Simulation summary

| Crystal | Case | Theory | Remark | log10 of the elementary-step rate per free surface site in s⁻¹ from the gas at p = 1 Torr and T = 25 °C | log10 of the elementary-step rate per free surface site in s⁻¹ from the gas at p = 1 Torr and T = 250 °C | log10 of the elementary-step rate per free surface site in s⁻¹ from the gas at p = 1 Torr and T = 600 °C |
|---|---|---|---|---|---|---|
| OH-terminated SiO2(101) (α-cristobalite, single silanols, 4.9 OH nm⁻²) | etch step (*CH2)SiF(CH3)2 + HF(g) → *CH3 + SiF2(CH3)2(g) (HF breaking the last Si-C back bond), 1.63 nm² cell | transition-state theory on RPBE//r2SCAN+rVV10 | r2SCAN+rVV10 missed its lab check on barriers | -21.9 | -11.3 | -5.6 |